According to PET-OMAD-S (machine-learned potential), Al2ScBiN4 (R-3m) has a formation energy of -0.85 eV per atom.

According to WC, w-BN (+1.5% shear strain between [11-20] and [0001]) has an electron effective mass of 0.41 electron masses.